DFT results

Q: What does r²SCAN give for CuIn2Al3O8 in Cm (+1.6% biaxial strain in the (001) plane) (remark: doubtful)?
A: The density of states within about 0.4 eV of the Fermi level is 0.095 states/eV per atom.